Computed values

Q: What does diffusion Monte Carlo on cohesion (with LDA's fixed nodes, against r2SCAN) give for Na4ScO2F3 [R-3m, rhombohedral]?
A: The DMC correction to E_coh is -0.02 eV/atom.

Q: What does diffusion Monte Carlo on cohesion (with LDA's fixed nodes, against r2SCAN+rVV10) give for ZrI2 [R3m]?
A: The DMC correction to E_coh is -0.05 eV/atom.

Task: estimate the diffusion Monte Carlo on cohesion (with LDA's fixed nodes, against r2SCAN+rVV10) result for Mg2C [Fm-3m].
Answer: DMC correction to E_coh -0.25 eV/atom

Task: estimate the diffusion Monte Carlo on cohesion (with LDA's fixed nodes, against r2SCAN+rVV10) result for ClF (chlorine monofluoride) [P21/c, monoclinic].
Answer: DMC correction to E_coh -0.28 eV/atom

Task: estimate the diffusion Monte Carlo on cohesion (with LDA's fixed nodes, against r2SCAN+rVV10) result for scheelite-type NaIO4 [I41/a].
Answer: DMC correction to E_coh -0.20 eV/atom

Q: What does diffusion Monte Carlo on cohesion (with LDA's fixed nodes, against r2SCAN) give for Na2CaO2 (sodium calcium oxide) [P-3m1, trigonal]?
A: The DMC correction to E_coh is -0.02 eV/atom.

Q: What does diffusion Monte Carlo on cohesion (with LDA's fixed nodes, against r2SCAN) give for Mg3AlN3 (magnesium aluminum nitride) [P2/m, monoclinic]?
A: The DMC correction to E_coh is -0.09 eV/atom.

Task: estimate the diffusion Monte Carlo on cohesion (with LDA's fixed nodes, against r2SCAN) result for BaAl2S4 (barium thioaluminate) [Cccm, orthorhombic].
Answer: DMC correction to E_coh 0.01 eV/atom

Task: estimate the diffusion Monte Carlo on cohesion (with LDA's fixed nodes, against r2SCAN) result for LiBO2 (lithium metaborate) [Pna21, orthorhombic].
Answer: DMC correction to E_coh 0.02 eV/atom

Task: estimate the diffusion Monte Carlo on cohesion (with LDA's fixed nodes, against r2SCAN) result for Ca9Si3Sb2 [P-3m1, trigonal].
Answer: DMC correction to E_coh -0.23 eV/atom

Q: What does diffusion Monte Carlo on cohesion (with LDA's fixed nodes, against r2SCAN+rVV10) give for ScHO [F-43m, cubic]?
A: The DMC correction to E_coh is -0.20 eV/atom and the decrease in E_coh on going to DMC is 0.20 eV/atom.

Q: What does diffusion Monte Carlo on cohesion (with LDA's fixed nodes, against r2SCAN+rVV10) give for KClF2 [I4/mcm, tetragonal]?
A: The DMC correction to E_coh is -0.23 eV/atom.

Q: What does diffusion Monte Carlo on cohesion (with LDA's fixed nodes, against r2SCAN+rVV10) give for SbOF [P21/m]?
A: The DMC correction to E_coh is -0.16 eV/atom.

Q: What does diffusion Monte Carlo on cohesion (with LDA's fixed nodes, against r2SCAN+rVV10) give for I2O5 (iodine pentoxide) [P21/c, monoclinic]?
A: The DMC correction to E_coh is -0.34 eV/atom.

Q: What does diffusion Monte Carlo on cohesion (with LDA's fixed nodes, against r2SCAN) give for beta-tellurium trioxide?
A: The DMC correction to E_coh is -0.40 eV/atom.

Task: estimate the diffusion Monte Carlo on cohesion (with LDA's fixed nodes, against r2SCAN) result for CaCN2 (calcium cyanamide) [R-3m, rhombohedral].
Answer: DMC correction to E_coh -0.11 eV/atom

Task: estimate the diffusion Monte Carlo on cohesion (with LDA's fixed nodes, against r2SCAN+rVV10) result for B6P (boron subphosphide) [R-3m, rhombohedral].
Answer: DMC correction to E_coh -0.25 eV/atom

Q: What does diffusion Monte Carlo on cohesion (with LDA's fixed nodes, against r2SCAN) give for Na3Li2AlSi2O8 [Cmce, orthorhombic]?
A: The DMC correction to E_coh is -0.10 eV/atom.

Task: estimate the diffusion Monte Carlo on cohesion (with LDA's fixed nodes, against r2SCAN) result for LiBaBr3 [Cmcm].
Answer: DMC correction to E_coh 0.00 eV/atom

Task: estimate the diffusion Monte Carlo on cohesion (with LDA's fixed nodes, against r2SCAN+rVV10) result for ZrNCl [R-3m].
Answer: DMC correction to E_coh -0.11 eV/atom

Task: estimate the diffusion Monte Carlo on cohesion (with LDA's fixed nodes, against r2SCAN) result for SrZrO3 [Pnma].
Answer: DMC correction to E_coh 0.07 eV/atom

Q: What does diffusion Monte Carlo on cohesion (with LDA's fixed nodes, against r2SCAN+rVV10) give for anti-K2NiF4-type Ca4Sb2O?
A: The DMC correction to E_coh is -0.37 eV/atom.

Q: What does diffusion Monte Carlo on cohesion (with LDA's fixed nodes, against r2SCAN+rVV10) give for TeSeO4 [P21, monoclinic]?
A: The DMC correction to E_coh is -0.31 eV/atom.

Task: estimate the diffusion Monte Carlo on cohesion (with LDA's fixed nodes, against r2SCAN+rVV10) result for NH4HCO2 [Pc, monoclinic].
Answer: DMC correction to E_coh 0.00 eV/atom

Task: estimate the diffusion Monte Carlo on cohesion (with LDA's fixed nodes, against r2SCAN) result for BaSe2 [C2/c].
Answer: DMC correction to E_coh 0.01 eV/atom

Q: What does diffusion Monte Carlo on cohesion (with LDA's fixed nodes, against r2SCAN+rVV10) give for AlSb [F-43m]?
A: The DMC correction to E_coh is -0.16 eV/atom.

Q: What does diffusion Monte Carlo on cohesion (with LDA's fixed nodes, against r2SCAN) give for YAlO3 [Pnma]?
A: The DMC correction to E_coh is 0.02 eV/atom.

Q: What does diffusion Monte Carlo on cohesion (with LDA's fixed nodes, against r2SCAN+rVV10) give for ClF5 (chlorine pentafluoride) [I4, tetragonal]?
A: The DMC correction to E_coh is -0.37 eV/atom.

Q: What does diffusion Monte Carlo on cohesion (with LDA's fixed nodes, against r2SCAN+rVV10) give for BeAs2 [C2/c]?
A: The DMC correction to E_coh is -0.27 eV/atom.

Task: estimate the diffusion Monte Carlo on cohesion (with LDA's fixed nodes, against r2SCAN+rVV10) result for P3BrCl14 [I4/m, tetragonal].
Answer: DMC correction to E_coh -0.10 eV/atom

Q: What does diffusion Monte Carlo on cohesion (with LDA's fixed nodes, against r2SCAN) give for Y2Be2O5 [C2/c]?
A: The DMC correction to E_coh is -0.03 eV/atom.